Simulation summary

Mn3Ru2CoAs3 (No. 38), (010) facet, 11.0 Å thick film; r²SCAN; work function φ 4.23 eV
Zr2Al3 (Fdd2), (100) surface, 11.9 Å film; WC; work function φ 3.85 eV
ScMoO2 (No. 166), (10-10) facet, 3.5 Å thick film; rMS-RPBEl; work function φ 3.62 eV
Mg3La3AuIn2 (No. 189), (10-10) facet, 19.9 Å thick film; PBEsol; work function φ 3.03 eV